We ran PBEsol + Landauer transport on solute carbon at the asymmetric (10 -9 -1 7)/(5 -11 6 7) interface between two hcp ruthenium grains misoriented by 22° (lowest arrangement found, 6.75 solute atoms per nm²) (remark: the same calculation in r2SCAN missed its lab check on pure metals' clean boundaries) and found that its solute-induced increase in specific grain boundary resistance is 0.092 fΩ m², its AR is 0.759 fΩ m², its R̄ (incident from (10 -9 -1 7) grain) is 54.0 %, its R̄ (incident from (5 -11 6 7) grain) is 55.1 % and its specific Landauer conductance (per unit area) is 0.7183 ×10¹⁵ S/m².

When adsorbed Cl atom on the bare (0001) surface of rhenium (coverage 0.95 per nm²) is calculated with rev-vdW-DF2 (remark: the same calculation in r2SCAN+rVV10 missed its lab check), the adsorption energy (negative if bound) is -3.97 eV and the Ead referenced to 0.5 Cl2 is -2.55 eV.

We ran CCSD(T)//PBE0-D3(BJ) on the gas-phase reaction TiCpCl3 → TiCl3 + Cp (remark: not checked against measurements) and found that its bond dissociation enthalpy (BDE) at 298 K is 329.9 kJ mol⁻¹.

We ran HSE06//r2SCAN+rVV10 on initially bare HfO2(-111) (monoclinic phase) + 1.5 HBr/nm² adsorbed (1.31 nm² cell) and found that its shift of the vacuum level from the unmodified surface, relative to the potential deep in the slab is 0.19 eV.